Computed values

formula, symmetry, case, theory, remark, computed lowest direct bandgap [eV], measured
Sr2HfSnO6, Fm-3m, -, PBE0@PBE, -, 6.204, -
Hf2GeSiO8, Cmm2, -, DFT-r2SCAN, -, 3.192, -
Ge4STe3, Pm, under biaxial strain of +2.25% in the (001) plane, HSE06@PBE, -, 0.780, -
Li2MgZrO4, I-4m2, +0.8% uniaxial strain along [001], optB86b-vdW, -, 3.310, -
K2NiF4-type Sr2ZrO4, -, -0.5% [110] uniaxial strain, DFT-PBEsol, -, 3.280, -
BaCl2, P-3m1, -, GW (G₀W₀@PBE), -, 7.304, -
zinc-blende GaAs, F-43m, -1.5% biaxial strain in the (001) plane, DFT-r2SCAN, -, 1.038, "unstrained GaAs (sphalerite, F-43m): band gap = 1.42 eV (298 K)"
Pb2ZrTiO6, P4/mmm, on the lattice of Ba2ZrTiO6, DFT-r2SCAN, -, 2.018, -
Li2TaNbO6, C2, under biaxial strain of -1% in the (100) plane, DFT-PBEsol, -, 3.741, -
CaAu2ZrS4, Pc, -, DFT-PBEsol, -, 1.275, -
TiSiC2, P6_3mc, -, rVV10, -, 1.032, -
HfWO5, Pmma, at 2.5 gigapascals, DFT-PBEsol, doubtful: the gap is so narrow that the bands may be crossed or inverted, 0.129, -
WMoSTe3, P3m1, -2.4% [1-100] uniaxial strain, DFT-r2SCAN, -, 0.375, -
TiSnS4, I-4m2, -, DFT-PBE, -, 0.500, -
paraelectric LiNbO3, R-3c, -, DFT-r2SCAN, -, 3.106, "LiNbO3 (R3c): smallest direct gap = 4.0 eV (single crystal, 298 K, direct transition)"
SrCaZr2O6, Fm-3m, -, DFT-r2SCAN, -, 3.898, -